Calculated properties

Fe on C's site in C (Fd-3m) (charge +1, spin 1/2, about D2d symmetry) was studied in r²SCAN on HSE06 geometries, where its net spin on all the C atoms equals -0.08 electrons and its net spin on all the Fe atoms equals 1.08 electrons.
Sc_{Si}–V_{C} in 4H-SiC (P63mc, #186) (4H polytype, charge 0, spin 1/2, on the hexagonal site of C and the quasi-cubic site of Si, about Cs symmetry) was studied in HSE06, where its net spin on all the C atoms equals 0.25 electrons, its net spin on all the Sc atoms equals 0.16 electrons and its net spin on all the Si atoms equals 0.60 electrons.
Within r²SCAN on HSE06 geometries, C_{O}–Ge_{Zr} in baddeleyite (ZrO2) (charge +1, spin 1/2, on the O site with 4 Zr at a mean 2.21 Å, about C1 symmetry) (remark: this charge is never the stable one) is found to have a net spin on all the C atoms of 0.72 electrons, a net spin on all the Ge atoms of 0.01 electrons, a net spin on all the O atoms of 0.22 electrons and a net spin on all the Zr atoms of 0.05 electrons.
C on O's site next to N on O's site in HfZrO4 (Pc) (polar orthorhombic phase, Hf and Zr in alternate (001) planes, charge 0, spin 1/2, on the O site with 2 Hf and 2 Zr at a mean 2.19 Å and the O site with 2 Hf and 2 Zr at a mean 2.19 Å, about C1 symmetry) was studied in DD-PBE0 on HSE06 geometries, where its net spin on all the C atoms equals 0.53 electrons, its net spin on all the Hf atoms equals 0.16 electrons, its net spin on all the N atoms equals 0.16 electrons, its net spin on all the O atoms equals 0.14 electrons and its net spin on all the Zr atoms equals 0.01 electrons.